- AgCNTe (space group Pnnm): HSE computed Eg^dir 2.817 eV, median of the optical transition energies 6.531 eV
- Ge₅Si₂C₇ (space group R3m, no. 160): rev-vdW-DF2 D(E) averaged from about 0.4 eV below to about 0.4 eV above EF 0.177 states/eV per atom
- Mn2Fe2Ni3 (space group R3m): PET-OMat-S (machine-learned potential) average volume per atom 11 Å^3/atom
- GeSb2Se4 (space group I-4m2): PET-OMat-S (machine-learned potential) wavenumber of the lowest-lying optical phonon at the Brillouin zone centre (negative if imaginary) -131.9 cm⁻¹
- PdCo2Sn4 (space group C2/m): HSE formation energy from the elements 0.0 eV/atom
- Ti3TaTl2C2 (space group P3m1): HSE bulk modulus 156 GPa
- SrAlB₂O₆ (space group R3̄, no. 148), at 8 GPa: r²SCAN D(E) averaged from about 0.2 eV below to about 0.2 eV above EF 0.766 states/eV per atom
- Sn₃Pb₃STe₅ (space group Cm, no. 8): M05-2X (remark: doubtful) computed Eg^dir 2.261 eV